Computed values

CoRh (space group P4/mmm), (110) surface, 7.5 Å film by LDA => magnetization M 0.92 μB/atom